tetragonal Fe2Ti5Ta in No. 115 was studied in r2SCAN, where its density of states within about 0.4 eV of the Fermi energy equals 1.332 states/eV per atom.
Within LDA, hexagonal BiCa (10-10) in No. 194 (16.8 Å slab) is found to have a theoretical bandgap of 0.00 eV.
triclinic Al2Cs2As2O9 in No. 2 was studied in HSE03, where its theoretical largest gap near EF equals 5.640 eV and its theoretical ε(lowest unoccupied) − ε(highest occupied) equals 5.640 eV.
Within HSE12s, In2B2PAs3 in Cm is found to have an average electron effective mass of 0.25 m_e.
A neutral Y vacancy (site 1 of 2) in Y6InTe5 in C2/m (36-atom cell, from the pure elements) was studied in MS-PBEl (remark: doubtful: it includes the strain energy of another functional's geometry), where its defect formation enthalpy ΔHf equals 1.17 eV.
tetragonal Al2InNi3 (110) in No. 123 (8.3 Å slab) was studied in MACE-MPA-0 (machine-learned potential), where its surface energy γ equals 1.18 J m⁻².
orthorhombic Ta2AlScO8 (100) in No. 65 (9.7 Å slab) was studied in HSE06, where its CBM depth below vacuum equals 5.51 eV.
Within HSE06, monoclinic Sn4Au2Pd (010) in No. 12 (10.4 Å slab) (remark: doubtful: it includes the strain energy of another functional's geometry) is found to have a surface energy γ of 0.82 J m⁻².